Simulation summary

β-Si3N4(0001) slab capped with 6.0 NH2/nm² and 6.0 NH/nm², etch step (*N)2(*NH)Si(OCH3) + HF(g) + H2O(g) → (*N)2SiF(OCH3)···*NH2 + H2O(g) (HF adding across the Si-N back bond (to *NH), with H2O as the proton's relay), 1.50 nm² surface cell by HSE06-D3(BJ)//r²SCAN+rVV10 (remark: not checked against measurements) → co-adsorption energy of both molecules before reaction (negative if bound) -1.23 eV, reaction energy (from the separated reactants to the separated products) 0.36 eV, reaction energy (from the separated reactants to the adsorbed products, before desorption) -0.12 eV, desorption energy of the gaseous product 0.48 eV
tetragonal (P42/nmc) HfO2 with Si on 6.25% of the cation sites, the dopants occupying adjacent cation planes in turn, normal to the c axis of the polar phase, Hf30Si2O64 supercell, cell shape and volume relaxed to zero stress by r²SCAN+rVV10 (remark: the tetragonal cell is distorted, and is tetragonal only on average; the cell is held, and may deform if free) → effective polar phonon frequency 214 cm-1
interstitial H in amorphous In-Zn oxide (In:Zn = 1:1), mean over sites by HISS + transition-state theory with r²SCAN prefactors (remark: a learned potential made the glass; not checked against measurements; only 6 of 28 sites gave a value; in r2SCAN it would probably ionise first at some sites; a larger cell would probably lower r2SCAN's barrier at most sites) → log10 of the lowest-barrier hop's rate per second (charge -1, from H on metal to a hydroxyl, at 100 °C) -0.1, log10 of the lowest-barrier hop's rate per second (charge -1, from H on metal to a hydroxyl, at 250 °C) 3.6, log10 of the lowest-barrier hop's rate per second (charge -1, from H on metal to a hydroxyl, at 400 °C) 5.8
SrCo2Al9 (P6/mmm), r2SCAN lattice parameters and atomic positions by LAK + Boltzmann transport with a constant mean free path (remark: not checked against measurements) → transverse orbital magnetoresistance Δρ/ρ (averaged over three axes, with field times mean free path at 100 T nm) 0.77 %, transverse orbital magnetoresistance Δρ/ρ (averaged over three axes, with field times mean free path at 1000 T nm) 23 %, longitudinal orbital magnetoresistance Δρ/ρ (averaged over three axes, with field times mean free path at 100 T nm) 0.26 %, longitudinal orbital magnetoresistance Δρ/ρ (averaged over three axes, with field times mean free path at 1000 T nm) 7.3 %
the (11-22)[1-100] symmetric tilt grain boundary in hcp Os by DFT (PBEsol) (remark: not checked against measurements) → work of separation 7.60 J/m²
Ca2SnGe2 (P4/mbm), r2SCAN structure by LAK → mean Fermi velocity 6.91 ×10⁵ m/s
MgNi6Ge6 (P6/mmm), r2SCAN lattice parameters and atomic positions by r²SCAN + spin-orbit coupling + Boltzmann transport with a constant relaxation time (remark: the same calculation in r2SCAN missed its lab check on Hall coefficients for a constant mean free path; so anisotropic that a polycrystal's value can lie far from the mean) → ordinary weak-field Hall coefficient at 295 K (negative if electron-like) (field along a) -2.80 ×10⁻¹⁰ m³/C, ordinary weak-field Hall coefficient at 295 K (negative if electron-like) (field along c) -3.15 ×10⁻¹⁰ m³/C, ordinary weak-field Hall coefficient at 295 K (negative if electron-like) (averaged over directions) -2.92 ×10⁻¹⁰ m³/C
dissociative ionization of gaseous IrBr(CO)2 into Ir(CO)2 + Br⁺ + 2 e⁻ by electron impact by B2GP-PLYP-D3(BJ)//ωB97X-D3(BJ) (remark: not checked against measurements; includes a large, rough spin-orbit shift) → thermochemical threshold energy at 0 K 15.17 eV
the reaction AlH(CH3)2Cl* → AlH(CH3)Cl* + CH3* on Al/Ni-terminated NiAl(110) by optB88-vdW//rev-vdW-DF2 (remark: this method puts whole depositions too far uphill) → reaction energy (each species adsorbed separately) -0.30 eV
amorphous InGaZnO_x (In/Ga/Zn molar ratio 4/2/3), Ga atom (neighbours O at 1.80, 1.83, 1.87 and 1.91 Å; nearest metal In at 2.93 Å), sample 6, generated by quenching, no defect introduced by r2SCAN meta-GGA (remark: not checked against measurements; a learned potential made the glass) → initial-state Ga 1s binding-energy shift (relative to its element's mean in the defect-free film) 0.13 eV
Si(110) surface with each topmost Si atom bonded to one H atom, etch step (*Si)(*SiH)SiCl2 → the surface without it + SiCl2(g) (SiCl2 leaving; once the site has reacted with 1 HCl), 1.25 nm² surface cell by HSE06-D3(BJ)//r²SCAN+rVV10 with a ωB97M-V cluster correction (remark: r2SCAN+rVV10 missed its lab check on barriers) → activation barrier 1.98 eV, reverse barrier (from the adsorbed products) 0.98 eV
2H-WSe2, Pb replacing W by r²SCAN+rVV10 with HSE06 band edges → lowest stable charge -2 e
polar orthorhombic (Pca21) Hf0.5Zr0.5O2 with Ta on 3.12% of the cation sites and N on 1.56% of the anion sites, zero external stress, one Zr16Hf15TaO63N SQS supercell, one domain, index 1 for the long axis and 3 for the polar axis, pointing along P relative to fluorite by DFT-LDA (remark: not checked against measurements) → elastic constant C11 418 GPa, elastic constant C22 409 GPa, elastic constant C33 394 GPa, elastic constant C23 139 GPa, elastic constant C13 133 GPa, elastic constant C12 169 GPa
amorphous In-Ga-Zn oxide (In:Ga:Zn = 2:1:1), Zn atom (bonded to 4 O; 3.73 Å from the defect) at an O vacancy holding one H (charge -1; as H on metal; the missing O was bonded to 4 In; nearest metals In at 1.9 Å, In at 2.4 Å, In at 2.7 Å, In at 2.9 Å and In at 3.5 Å) by LAK on r²SCAN geometries (remark: such values missed their lab check; a learned potential made the glass; it may ionize in a larger cell; metals trap two of the electrons, and in HSE06 such forms are almost never as stable as charge +1) → quadrupole coupling C_Q of ⁶⁷Zn 21.0 MHz
gas-phase TiF(NH2) fragmentation yielding TiF and NH2 by ωB97M-V//ωB97X-D3(BJ) (remark: not checked against measurements) → bond dissociation energy at 0 K 4.00 eV
an antiparallel bilayer of SnS2 on GaS sliding from AbbA BaC to AbbA CbA stacking, sites lettered from the bottom, anions in capitals, strained to a common lattice by DFT-LDA (remark: not checked against measurements) → peak interlayer shear stress (out of AbbA CbA stacking) 373 MPa